{"compound": "underdense amorphous InGaZnO4 of density 5.53 g/cm³", "system": "O atom (bonded to 1 In and 2 Ga; to 1 In and 3 Ga without the defect; 3.32 Å from the defect) at an O vacancy (charge +2; the missing O was bonded to 2 Ga and 1 Zn; nearest metals Ga at 1.8 Å, Zn at 2.0 Å, Ga at 2.1 Å, Ga at 3.3 Å and Ga at 3.7 Å)", "method": "HSE06 on r²SCAN geometries", "remark": "such values missed their lab check; a learned potential made the glass", "¹⁷O QCC (C_Q) [MHz]": 5.75}
{"compound": "amorphous In-Zn oxide (In:Zn = 1:3)", "system": "O atom (bonded to 4 Zn; to 1 In and 4 Zn without the defect; 2.71 Å from the defect) at interstitial H (charge -1; as H on metal; nearest metals Zn at 1.7 Å, Zn at 1.8 Å, In at 2.7 Å, Zn at 2.7 Å and Zn at 2.9 Å)", "method": "HSE06 on r²SCAN geometries", "remark": "such values missed their lab check; a learned potential made the glass; usually not the lowest form at this charge", "¹⁷O QCC (C_Q) [MHz]": 3.86}
{"compound": "a-InGaZnO (In:Ga:Zn = 1:3:2)", "system": "O atom (bonded to 2 Ga and 1 Zn; 3.51 Å from the defect) at interstitial H (charge +1; as a hydroxyl; nearest metals Ga at 2.4 Å, Zn at 2.5 Å, Ga at 2.9 Å, In at 3.0 Å and In at 3.0 Å)", "method": "HSE06 on r²SCAN geometries", "remark": "such values missed their lab check; a learned potential made the glass", "¹⁷O QCC (C_Q) [MHz]": 5.62}
{"compound": "amorphous In-Ga-Zn oxide (In:Ga:Zn = 1:1:2)", "system": "O atom (bonded to 4 Zn; 3.27 Å from the defect) at an O vacancy holding one H (charge +1; as H on metal; the missing O was bonded to 1 In, 1 Ga and 2 Zn; nearest metals Zn at 2.0 Å, Zn at 2.0 Å, In at 2.2 Å, Ga at 2.5 Å and Zn at 3.4 Å)", "method": "HSE06 on r²SCAN geometries", "remark": "such values missed their lab check; a learned potential made the glass", "¹⁷O QCC (C_Q) [MHz]": -0.81}
{"compound": "a-InGaZnO (In:Ga:Zn = 2:1:3)", "system": "O atom (bonded to 1 In, 1 Ga and 2 Zn at 1.90 to 2.61 Å), no defects, quench #1", "method": "r²SCAN with semicore states", "remark": "such values missed their lab check; a learned potential made the glass", "¹⁷O QCC (C_Q) [MHz]": -1.77}
{"compound": "a-InGaZnO (In:Ga:Zn = 4:2:3)", "system": "O atom (bonded to 2 In and 1 Zn; 3.22 Å from the defect) at interstitial H (charge -1; as H on metal; nearest metals In at 1.9 Å, In at 1.9 Å, Ga at 2.8 Å, Ga at 2.9 Å and In at 3.2 Å)", "method": "r²SCAN", "remark": "such values missed their lab check; a learned potential made the glass; usually not the lowest form at this charge", "¹⁷O QCC (C_Q) [MHz]": 3.61, "EFG asymmetry parameter η": 0.60}
{"compound": "a-InGaZnO (In:Ga:Zn = 3:1:2)", "system": "O atom (bonded to 2 In and 2 Zn; 3.08 Å from the defect) at an O vacancy (charge 0; the missing O was bonded to 1 In, 1 Ga and 2 Zn; nearest metals Ga at 1.8 Å, Zn at 1.9 Å, Zn at 2.4 Å, In at 2.5 Å and In at 3.4 Å)", "method": "HSE06 on r²SCAN geometries", "remark": "such values missed their lab check; a learned potential made the glass", "¹⁷O QCC (C_Q) [MHz]": 2.27}
{"compound": "amorphous oxide of Ga and Zn in the atomic ratio 5:1", "system": "O atom (bonded to 3 Ga at 1.85 to 1.90 Å), no defects, quench #1", "method": "HSE06 on r²SCAN geometries", "remark": "such values missed their lab check; a learned potential made the glass", "¹⁷O QCC (C_Q) [MHz]": 6.53}
{"compound": "a-InGaZnO (In:Ga:Zn = 2:1:2)", "system": "O atom (bonded to 2 In and 1 Zn at 2.02 to 2.14 Å), no defects, quench #2", "method": "LAK on r²SCAN geometries", "remark": "such values missed their lab check; a learned potential made the glass", "¹⁷O QCC (C_Q) [MHz]": 5.16}
{"compound": "amorphous Ga2O3", "system": "O atom (bonded to 3 Ga; 2.89 Å from the defect) at an O vacancy holding one H (charge -1; as H on metal; the missing O was bonded to 3 Ga; nearest metals Ga at 1.5 Å, Ga at 1.7 Å, Ga at 2.2 Å, Ga at 2.9 Å and Ga at 3.4 Å)", "method": "HSE06 on r²SCAN geometries", "remark": "such values missed their lab check; a learned potential made the glass; metals trap two of the electrons, and in HSE06 such forms are almost never as stable as charge +1; includes a lasting rearrangement of the glass", "¹⁷O QCC (C_Q) [MHz]": 5.03}
{"compound": "amorphous oxide of In and Zn in the atomic ratio 1:2", "system": "O atom (bonded to 4 Zn at 1.94 to 2.02 Å), no defects, quench #2", "method": "HSE06 on r²SCAN geometries", "remark": "such values missed their lab check; a learned potential made the glass", "¹⁷O QCC (C_Q) [MHz]": 2.87}
{"compound": "amorphous In-Zn oxide (In:Zn = 1:1)", "system": "O atom (neighbours Zn at 1.97 Å (which has 3 O), In at 2.12 Å (5 O), In at 2.23 Å (5 O), In at 2.27 Å (6 O); 2.7 Å from the defect) at an O vacancy (charge +2; the missing O was bonded to 2 In and 2 Zn; nearest metals Zn at 2.3 Å, In at 2.5 Å, In at 2.7 Å, Zn at 3.1 Å and Zn at 3.2 Å)", "method": "r²SCAN", "remark": "such values missed their lab check; a learned potential made the glass", "¹⁷O QCC (C_Q) [MHz]": -2.07, "EFG asymmetry parameter η": 0.45}
{"compound": "amorphous Ga-Zn oxide (Ga:Zn = 2:1)", "system": "O atom (bonded to 3 Ga; 2.67 Å from the defect) at an O vacancy (charge 0; the missing O was bonded to 3 Ga; nearest metals Ga at 1.4 Å, Ga at 1.6 Å, Ga at 2.3 Å, Ga at 3.4 Å and Zn at 3.4 Å)", "method": "LAK on r²SCAN geometries", "remark": "such values missed their lab check; a learned potential made the glass", "¹⁷O QCC (C_Q) [MHz]": 5.29}
{"compound": "a-InGaZnO (In:Ga:Zn = 2:1:1)", "system": "O atom (bonded to 2 In, 1 Ga and 1 Zn at 1.88 to 2.29 Å), no defects, quench #2", "method": "r²SCAN with semicore states", "remark": "such values missed their lab check; a learned potential made the glass", "¹⁷O QCC (C_Q) [MHz]": 2.86}
{"compound": "amorphous oxide of In and Zn in the atomic ratio 5:1", "system": "O atom (neighbours In at 2.04 Å (which has 5 O), In at 2.05 Å (5 O), In at 2.09 Å (4 O); 2.63 Å from the defect) at interstitial H (charge -1; as H on metal; nearest metals In at 1.9 Å, In at 2.3 Å, Zn at 2.6 Å, Zn at 2.9 Å and In at 3.2 Å)", "method": "r²SCAN", "remark": "such values missed their lab check; a learned potential made the glass; usually not the lowest form at this charge", "¹⁷O QCC (C_Q) [MHz]": 5.05, "EFG asymmetry parameter η": 0.18}
{"compound": "a-InGaZnO (In:Ga:Zn = 2:2:1)", "system": "O atom (bonded to 2 In and 1 Zn; 3.61 Å from the defect) at interstitial H (charge +1; as a hydroxyl; nearest metals Ga at 2.4 Å, In at 2.5 Å, Ga at 2.5 Å, Zn at 2.6 Å and Ga at 2.9 Å)", "method": "r²SCAN", "remark": "such values missed their lab check; a learned potential made the glass", "¹⁷O QCC (C_Q) [MHz]": 6.25, "EFG asymmetry parameter η": 0.39}